Calculated properties

We ran DFT-r2SCAN on non-crystalline Ta₀.₆₃Hf₀.₁₉La₀.₁₈O₂.₂₃ (remark: a learned potential made the glass) and found that its static dielectric constant is 18.4.
We ran DFT-r2SCAN on amorphous La56Ti44 oxide (remark: a learned potential made the glass) and found that its static dielectric constant is 22.9.
When non-crystalline InSnZnOx (In:Sn:Zn = 49:27:24) is calculated with r2SCAN with HSE06's shift (remark: a learned potential made the glass), the refractive index at 633 nm is 2.125.
When amorphous Al56B37Si7 oxynitride with 48% N is calculated with r2SCAN+rVV10 (remark: a learned potential made the glass), the density is 2.797 g/cm³, the Young's modulus is 144 GPa, the mean coordination of the cations is 3.84, the mean bond length is 1.719 Å and the formation energy is -2.03 eV/atom.
We ran r2SCAN with HSE06's shift on non-crystalline Si₀.₆B₀.₂P₀.₂O₂ (remark: a learned potential made the glass) and found that its calculated Tauc gap is 7.43 eV and its refractive index at 633 nm is 1.468.
We ran DFT-r2SCAN on amorphous Si59Al24Ba17 oxide (remark: a learned potential made the glass) and found that its static dielectric constant is 7.03.
When non-crystalline As₀.₄₆Se₀.₃₄Ge₀.₂ is calculated with r2SCAN+rVV10 (remark: a learned potential made the glass), the density is 4.594 g/cm³, the Young's modulus is 24.2 GPa, the mean coordination is 2.86, the mean bond length is 2.448 Å and the formation energy is -0.0298 eV/atom.
When non-crystalline Y₀.₄₇Zr₀.₃₆Hf₀.₁₇O₁.₇₇ is calculated with r2SCAN with HSE06's shift (remark: a learned potential made the glass), the calculated Tauc gap is 5.33 eV and the refractive index at 633 nm is 2.072.
When non-crystalline Y₀.₅₂Ti₀.₄₈O₁.₇₄ is calculated with r2SCAN+rVV10 (remark: a learned potential made the glass), the density is 4.631 g/cm³, the Young's modulus is 114 GPa, the mean coordination of the cations is 6.15, the mean bond length is 2.149 Å and the formation energy is -3.64 eV/atom.
When non-crystalline Si-N-C (25 at.% N and 23 at.% C, balance Si, ρ = 2.590 g/cm³) is calculated with r2SCAN+rVV10 (remark: a learned potential made the glass), the Young's modulus is 211 GPa, the mean bond length is 1.917 Å, the formation energy is -0.268 eV/atom and the pressure is -9.4 GPa.
When a-Co₀.₆₇Si₀.₂P₀.₁₃ is calculated with DFT-r2SCAN (remark: a learned potential made the glass), the density is 7.460 g/cm³, the mean coordination is 11.8, the mean bond length is 2.478 Å and the formation energy is -0.213 eV/atom.
When non-crystalline Nb₀.₃₉W₀.₀₅Te₀.₅₆O₂.₂₅ is calculated with r2SCAN with HSE06's shift (remark: a learned potential made the glass), the calculated Tauc gap is 3.61 eV and the refractive index at 633 nm is 2.166.
When non-crystalline Sr₀.₃₇Al₀.₃₃Si₀.₃O₁.₄₇ is calculated with r2SCAN with HSE06's shift (remark: a learned potential made the glass), the calculated Tauc gap is 5.63 eV and the refractive index at 633 nm is 1.629.
We ran r2SCAN+D3 on amorphous Ge40Se42S18 (remark: a learned potential made the glass) and found that its formation energy is -0.196 eV/atom.
We ran r2SCAN+rVV10 on non-crystalline Te₀.₂₉Ge₀.₂₈Se₀.₂₆Si₀.₁₇ (remark: a learned potential made the glass) and found that its density is 4.529 g/cm³, its Young's modulus is 23.3 GPa, its mean coordination is 2.87, its mean bond length is 2.514 Å and its formation energy is -0.0897 eV/atom.
When non-crystalline As₀.₃₉S₀.₂₆₆Sb₀.₂Se₀.₁₄₃ is calculated with DFT-HSE06 (remark: a learned potential made the glass), the calculated gap without tail states is 1.92 eV.